B2PSb [I-42d], on the lattice of B2PAs by PBEsol → compression modulus 225 GPa